Calculated properties

Task: estimate the r2SCAN with half a core hole result for an O atom (neighbours Ga at 1.85 Å (which has 5 O), Ga at 1.87 Å (4 O), In at 2.16 Å (5 O)) in amorphous In-Ga oxide (In:Ga = 1:5) (defect-free, quenched sample 6, 1 eV broadening, energy scale calibrated to ZnO's measured peak) (remark: not checked against measurements; a learned potential made the glass).
Answer: peak cross-section of the O K-edge absorption (1st of 3 peaks) 1.11 Mb, peak cross-section of the O K-edge absorption (2nd of 3 peaks) 1.46 Mb and peak cross-section of the O K-edge absorption (3rd of 3 peaks) 0.49 Mb

Q: What does r2SCAN ΔSCF give for an In atom (neighbours O at 2.09, 2.10, 2.12, 2.17 and 2.25 Å; nearest metal Ga at 3.03 Å; 2.55 Å from the defect) at an O vacancy (charge +2; the missing O was bonded to 3 In; nearest metals In at 2.3 Å, In at 2.6 Å, Ga at 2.9 Å, In at 3.3 Å and Ga at 3.4 Å) in a-In-Ga-O (cation ratio In:Ga = 2:1) (remark: not checked against measurements; a learned potential made the glass; without the cell's charged background, about 0.2 eV higher per unit of positive charge)?
A: The core-level In 3d binding-energy shift (relative to its element's mean in the defect-free film) is 0.23 eV.

Q: What does PBEsol ΔSCF on HSE06 geometries give for a Si atom (bonded to 1 H at 1.67 Å and 4 Si at 2.34 to 2.47 Å; bonded to the added H; 6.5 Å into the Si from the interface) at interstitial H (charge -1; 7.4 Å into the Si from the interface) in a stack of Si(001)–Si4O5N2 interface (remark: atoms' shifts narrowly missed their lab check; one small model of the interface; the frozen core made Si's shifts 12% too large in test molecules)?
A: The core-level Si 2p binding-energy shift (relative to the mean line inside the Si without the defect) is -0.43 eV, the initial-state part of the Si 2p shift (relative to the mean line inside the Si without the defect) is -0.45 eV and the final-state (screening) part of the Si 2p shift (relative to the mean line inside the Si without the defect) is 0.02 eV.

Task: estimate the binary-encounter-Bethe (BEB) theory on G0W0 levels//ωB97X-D3(BJ) result for gaseous InMeF2 (name: difluoro(methyl)indium) (remark: not checked against measurements).
Answer: total electron-impact ionization cross section at 100 eV 9.43 Å², total electron-impact ionization cross section at 200 eV 8.33 Å², total electron-impact ionization cross section at 500 eV 5.39 Å² and total electron-impact ionization cross section at 1000 eV 3.41 Å²

Task: estimate the HSE06 result for N incorporated on the O sublattice (NO) in zircon (ZrSiO4) (charge +2, spin 1/2, about C1 symmetry, nucleus: O with 1 N at 1.40 Å, 1 Si at 1.78 Å and 2 Zr at 2.45 to 2.53 Å, 1.4 Å from the atom with the most spin) (remark: a lower, rearranged state exists).
Answer: isotropic ¹⁷O hyperfine coupling a -17.0 MHz, axial ¹⁷O hyperfine coupling b (A∥ = a + 2b) -15.3 MHz, quadrupole coupling eQVzz/h of ¹⁷O -12.8 MHz, field-gradient asymmetry η 0.56, net spin on the atom (in its Voronoi cell) 0.074 electrons and net s spin on the atom (in its PAW sphere) 0.002 electrons

Task: estimate the HSE06-D3(BJ) on r2SCAN+rVV10 geometries result for boron phosphide stacked AbA Ac on WSSe whose Se, W and S planes run from the bottom up (stacking sequence read from the bottom up, capital letters denote anions, lattice-matched by strain) (remark: not checked against measurements; sensitive to the layer spacing, which this method didn't relax).
Answer: energy relative to AbA Ba stacking 41.12 meV per unit cell

Q: What does HSE06 on r2SCAN geometries give for an In atom (bonded to 6 O; 3.04 Å from the defect) at interstitial H (charge -1; as a hydroxyl; nearest metals Zn at 2.3 Å, In at 2.5 Å, Ga at 2.8 Å, In at 3.0 Å and Zn at 3.2 Å) in amorphous indium gallium zinc oxide with an atomic ratio of In:Ga:Zn = 5:1:6 (remark: such values missed their lab check, which had only other elements; a learned potential made the glass; it may ionize in a larger cell; metals trap two of the electrons, and in HSE06 such forms are almost never as stable as charge +1; includes a lasting rearrangement of the glass)?
A: The quadrupole coupling C_Q of ¹¹⁵In is 106 MHz.

Task: estimate the binary-encounter-Bethe (BEB) theory on G0W0 levels//ωB97X-D3(BJ) result for gaseous InHCl2 (name: dichlorohydridoindium) (remark: this method missed its lab check).
Answer: peak total electron-impact ionization cross section 11.3 Å²

Q: What does r2SCAN+rVV10 give for vacancy-compensated La-doped ZrO2 in the antipolar Pbca structure, 6.25% La on cation sites, 1.56% V_O on O sites (epitaxially strained to the (001) plane of the polar phase at +2% biaxial strain, in its own lowest-energy orientation, single Zr30La2O63 SQS) (remark: not checked against measurements)?
A: The calculated band gap (counting any defect levels) is 4.0 eV.

Task: estimate the rev-vdW-DF2 result for the surface reaction CH3CCH2_ads → CH3CCH_ads + H_ads on C54-type TiSi2(131) terminated by both Si and Ti atoms (axis convention a < b < c) (remark: not checked against measurements).
Answer: reaction energy (each species adsorbed separately) -0.07 eV

Q: What does optB88-vdW//rev-vdW-DF2 give for the reaction MoH* → Mo* + H* on Mo/Si-terminated tetragonal MoSi2(110) (remark: the same calculation in rev-vdW-DF2 missed its lab check)?
A: The activation barrier from the adsorbed reactant is 0.33 eV.

Task: estimate the r2SCAN+rVV10 result for one Kr atom in amorphous Nb2O5 (remark: not checked against measurements; a learned potential made the glass; in some cells one of the path's saddles is unconfirmed, so the barrier may be too low, or the gas only turns or shifts at the saddle).
Answer: barrier to permeation (highest point of the easiest path through the glass, relative to the free gas, median over 5 cells) 2.76 eV, barrier to permeation with zero-point energy (highest point of the easiest path through the glass, relative to the free gas, median over 5 cells) 2.78 eV, barrier to diffusion (highest point of the easiest path through the glass, relative to the lowest site, median over 5 cells) 2.45 eV and barrier to diffusion with zero-point energy (highest point of the easiest path through the glass, relative to the lowest site, median over 5 cells) 2.45 eV

Task: estimate the r2SCAN+rVV10 result for ClF3 adsorbed on a free monolayer of WS2 (coverage 0.72 per nm², intact).
Answer: net Bader charge on the adsorbate -0.15 e and vacuum level shift on adsorption 0.41 eV

Task: estimate the r²SCAN result for cobalt interstitial in amorphous La2Hf2O7 (averaged over the lowest-energy site in each cell) (remark: not checked against measurements; a learned potential made the glass).
Answer: transition level above valence band (+3/+2) 1.03 eV, transition level above valence band (+2/+1) 2.51 eV, transition level above valence band (+1/0) 3.12 eV and transition level above valence band (0/-1) 3.35 eV

Task: estimate the rev-vdW-DF2 result for the Sc_Ti defect 0.8 Å beneath the Si/Ti-terminated (210) surface of TiSi (axes b < c < a).
Answer: height of Sc above the clean surface's top atoms -0.67 Å, displacement of Sc from the lattice site 0.17 Å, distance from Sc to the nearest Si 2.65 Å, distance from Sc to the nearest Ti 3.19 Å, Bader charge of Sc 1.33 e and largest displacement of a host atom 0.13 Å

Task: estimate the PBEsol (partly with r2SCAN force constants) + T-matrix result for Pt incorporated on the Ga sublattice (PtGa) in GaN (charge state -1, 2 unpaired electrons) (remark: not checked against measurements; the defect's scattering is probably a little low; a charged defect's resonance can depend on the cell's size; leaves out scattering by the defect's spin or reorientation).
Answer: lowest resonant phonon-scattering frequency (sharp or broad, from the scattering phase shifts) 1.3 THz

Q: What does ωB97X-D3(BJ) give for the exchange reaction MoO2I2(g) + TiCl4(g) → MoO2ClI(g) + TiCl3I(g)?
A: The Mo-I distance (reacting bond in the first reactant) is 2.57 Å, the Mo-I Mayer bond order (reacting bond in the first reactant) is 1.12, the Hirshfeld charge on the Mo in the first reactant is 0.75 e, the Ti-Cl distance (reacting bond in the second reactant) is 2.16 Å, the Ti-Cl Mayer bond order (reacting bond in the second reactant) is 1.20 and the Hirshfeld charge on the Ti in the second reactant is 0.42 e.

Q: What does rev-vdW-DF2 give for the NH–H bond-breaking step NH2* → NH* + H* on Al-terminated D023-ZrAl3(110) (remark: this method missed its lab check)?
A: The activation barrier from the adsorbed reactant is 1.35 eV.

Q: What does DD-RSH-CAM give for Ni incorporated on the Cd sublattice (NiCd) in cubic ordered Mg0.75Cd0.25Te (P-43m, No. 215) (ordered alloy) (remark: this method missed its lab check)?
A: The highest stable charge is 0.00 e and the lowest stable charge is -1 e.

Q: What does r2SCAN-D4/SMD//B3LYP-D4 with no outer waters give for the aqueous conversion of [Sc(C4H3O6)(H2O)4] (distorted capped trigonal prismatic, singlet, ligand bound by 1 alcohol O and 2 carboxyl O, protonated at alcohol O) to [Sc(C4H4O6)(OH)(H2O)3] (octahedral, singlet, ligand bound by 2 carboxyl O, protonated at alcohol O ×2) (balanced by liquid water; ligand, in any protonation state: L-tartrate) (remark: not checked against measurements)?
A: The standard Gibbs energy change at 25 °C is 18.5 kJ/mol.

Q: What does HSE06 give for a Ta interstitial defect (Ta(i)) in cubic La2O3 (remark: a lower state may be missing; an unsure finite-size correction; a charge may not be stable; this method missed its lab check on levels)?
A: The zero phonon line (hole capture at charge +4) is 3.26 eV, the relaxation energy (hole capture at charge +4) is 1.21 eV, the mean phonon energy (hole capture at charge +4) is 59 meV, the lower bound on the Huang Rhys factor (hole capture at charge +4) is 20.4, the classical barrier to nonradiative capture (hole capture at charge +4) is 0.88 eV and the emission peak if radiative (hole capture at charge +4) is 2.06 eV.

Task: estimate the r2SCAN+rVV10 result for the reaction P=O + H2 → P(H)-OH of one molecule with one P=O bond in borophosphosilicate glass (BPSG) with 3 B and 2 P atoms per 14 Si atoms (Si28B6P4O75 cell) (for a typical P=O bond of 1.45 Å, d(P–O) = 1.45, 1.57, 1.57, 1.58 Å at the attacked P, doubly bonded O coordinated to 1 P) (remark: not checked against measurements; the glass is a bond-switching model).
Answer: energy of the molecule beside the bond before it reacts (relative to the free gas and the empty glass) -0.11 eV

Q: What does LAK on r2SCAN geometries give for an O atom (bonded to 1 In, 2 Ga and 1 Zn at 1.90 to 2.47 Å) in amorphous In-Ga-Zn oxide (In:Ga:Zn = 2:3:1) (defect-free, quenched sample 8) (remark: such values missed their lab check; a learned potential made the glass)?
A: The quadrupole coupling C_Q of ¹⁷O is 5.68 MHz.

Q: What does transition-state theory on r2SCAN+rVV10 give for the reaction Si-O + CH3OH → Si-OCH3 + H-O of one molecule with one Si-O bond in phosphosilicate glass with one P to eight Si (modelled as Si32P4O74) (at one 1.62 Å bond picked as typical, with the attacked Si bonded to 4 O, and the leaving O to 2 Si at an angle of 131° to the bond) (remark: not checked against measurements; the glass is a bond-switching model; may be several orders of magnitude too high; no tunnelling or back reaction)?
A: The log10 of the rate constant in s⁻¹ (once the molecule is beside the bond, 25 °C) is -21.5 and the log10 of the rate per bond in s⁻¹ (in equilibrium with the gas at 1 bar, 25 °C) is -26.1.

Q: What does PBEsol on r2SCAN geometries give for Hf on Ti's site in Ti2CN (I41/amd) (an ordered alloy) (remark: not checked against measurements)?
A: The solution energy (against bulk Hf and bulk Ti) is 0.34 eV.

Q: What does r2SCAN + one-dimensional multiphonon theory with HSE06 coupling give for a Ti vacancy (VTi) in antiferrodistortive SrTiO3 (total magnetic moment 1 μB for q = -3 and 0 μB for q = -4) (remark: one charge is never the lowest (negative U); one charge would lose its carrier to a band; depends on the cell's size; may include a distortion of the host itself; from an extrapolated curve; other routes probably dominate; such values missed their lab check badly, and real capture can be far faster)?
A: The direct multiphonon capture cross-section at 300 K (hole capture at charge -4) is 1.2e-22 cm².

Q: What does r2SCAN+rVV10//rev-vdW-DF2 give for SiH2Cl adsorbed on Si-terminated IrSi(011) (axes b < a < c) precovered with 2.5 CH2CHCH2 per nm² (periodic surface cell of 1.57 square nanometres) (remark: the same calculation in rev-vdW-DF2 missed its lab check on clean surfaces)?
A: The formation energy (against SiH4(g), HCl(g) and H2(g)) is -2.80 eV and the change in adsorption energy from the clean surface (positive if weaker) is -0.10 eV.

Q: What does r2SCAN on r2SCAN+rVV10 geometries give for an N atom (in C12H29N3Ta; bonded to C and Ta) of the adsorbed product of the step O-H* + Ta(NtBu)(NEt2)3 → O-Ta(NtBu)(NEt2)2* + HNEt2 on am-Ta2O5 with a surface OH concentration of 4.7 per nm² (surface concentration Γ = 0.79 nm⁻²) (remark: one small patch, and a learned potential made the glass; the surface is metastable, as it has a lower form; the product may have lower forms)?
A: The Bader charge of N (ground state) is -1.27 e, the Bader charge of N (with the core hole, counting its charge) is -1.14 e and the adsorbate's gain of Bader electrons with the core hole (which overstates the charge transfer) is 0.17.

Task: estimate the r2SCAN ΔSCF result for an O atom (neighbours Ga at 1.85 Å (which has 4 O), Ga at 1.88 Å (5 O), Ga at 2.01 Å (5 O)) in Ga2O3 (amorphous) (pristine structure from quench run 8) (remark: not checked against measurements; a learned potential made the glass).
Answer: core-level O 1s binding-energy shift (relative to its element's mean in the defect-free film) -0.10 eV

Q: What does DD-PBE0 on HSE06 geometries give for N incorporated on the O sublattice paired with Al incorporated on the Y sublattice (NO–AlY) in C-type Y2O3 (q = 0, S = 1/2, 6-fold coordinated Y site with a mean O–Y distance of 2.28 Å, approximate C1 symmetry)?
A: The net spin on all the Al atoms is -0.01 electrons, the net spin on all the N atoms is 0.88 electrons, the net spin on all the O atoms is 0.11 electrons and the net spin on all the Y atoms is 0.02 electrons.

Q: What does PBEsol ΔSCF on r2SCAN+rVV10 geometries give for a surface O atom (bonded to 2 Cu, and to Si of the adsorbate; 0.8 Å above the adsorbate-free surface's top heavy atom) beside reacted trisilylamine (split into H8NSi3 (on Cu and O) and H (on Cu)) on bare Cu2O(111) surface (surface concentration Γ = 0.81 nm⁻²) (remark: its lab check passed, but had no case like this; another termination may be more stable; the surface is metastable, as it has a lower form; other products may be lower)?
A: The core-level O 1s binding energy (from the vacuum level of the adsorbate-free surface, calibrated to one measured line) is 536.86 eV and the core-level O 1s binding-energy shift (relative to the substrate's own line) is 0.85 eV.

Q: What does transition-state theory on HSE06-D3(BJ)//r2SCAN+rVV10 with a ωB97M-V cluster correction give for the etch step (*Ge)(*GeH)2Ge• + BCl3(g) → (*Ge)(*GeH)2GeCl + BCl2(g) (the dangling bond taking Cl from BCl3) on Ge(110) with a single hydrogen atom chemisorbed on each first-layer germanium atom (lateral cell size: 1.36 nm²) (remark: r2SCAN+rVV10 missed its lab check on barriers; semilocal DFT tends to lower or remove radicals' barriers; the products lie above the transition state)?
A: The log10 of the rate of crossing the barrier in s⁻¹ (from the gas at 1 Torr, per free site, 25 °C) is -17.4, the log10 of the rate of crossing the barrier in s⁻¹ (from the gas at 1 Torr, per free site, 250 °C) is -8.9, the log10 of the rate of crossing the barrier in s⁻¹ (from the gas at 1 Torr, per free site, 600 °C) is -4.1, the log10 of the rate constant of crossing the barrier in s⁻¹ (from the adsorbed state, 25 °C) is -12.4, the log10 of the rate constant of crossing the barrier in s⁻¹ (from the adsorbed state, 250 °C) is -1.6 and the log10 of the rate constant of crossing the barrier in s⁻¹ (from the adsorbed state, 600 °C) is 4.2.